Calculated properties

When a (11-20) slab of AlBN2 (slab thickness of about 7 Å, surface indexed in the ordered cell) is calculated with r2SCAN, the electron affinity (EA) is 2.23 eV.

We ran HSE06 on a neutral vacant O site (next to 1 P) in Sc2AsPO8 [I-4m2, tetragonal] (cell size N_atoms = 48) and found that its calculated largest eigenvalue gap in the neighborhood of the Fermi level is 4.114 eV and its calculated electronic gap between occupied and empty levels is 4.114 eV.

We ran r2SCAN+D3(BJ) on a freestanding sheet of HgPSe3 [C2/c, monoclinic] (2-layer slab) and found that its energy of cleavage is 0.31 J/m2.

We ran r2SCAN+rVV10 on WMoO6 [Pm, monoclinic] and found that its average volume per atom is 12.3 Å³ per atom.